HSE06 on r2SCAN geometries predicts that a Zn atom (neighbours O at 1.91, 1.99 and 2.05 Å; H at 1.69 Å; nearest metal Ga at 2.89 Å; 1.69 Å from the defect) at an O vacancy holding one H (charge -1; as H on metal; the missing O was bonded to 1 Ga and 3 Zn; nearest metals Ga at 1.6 Å, Zn at 1.7 Å, Zn at 2.1 Å, Zn at 2.2 Å and Zn at 3.0 Å) in a-Ga-Zn-O (cation ratio Ga:Zn = 1:5) (remark: such values missed their lab check; a learned potential made the glass; it may ionize in a larger cell; metals trap two of the electrons, and in HSE06 such forms are almost never as stable as charge +1) has a nuclear quadrupole coupling constant C_Q of ⁶⁷Zn of -17.1 MHz and an EFG asymmetry parameter η of 0.80.

HSE06 on r2SCAN geometries gives a Zn atom (bonded to 4 O at 1.86 to 2.03 Å) in amorphous indium gallium zinc oxide with an atomic ratio of In:Ga:Zn = 2:1:3 (defect-free, melt-quenched sample 3) (remark: such values missed their lab check; a learned potential made the glass) a nuclear quadrupole coupling constant C_Q of ⁶⁷Zn of 25.6 MHz.

r2SCAN gives a Zn atom (bonded to 5 O at 1.99 to 2.15 Å) in a-In-Zn-O (cation ratio In:Zn = 1:2) (defect-free, melt-quenched sample 5) (remark: such values missed their lab check; a learned potential made the glass) a nuclear quadrupole coupling constant C_Q of ⁶⁷Zn of -6.2 MHz and an EFG asymmetry parameter η of 0.78.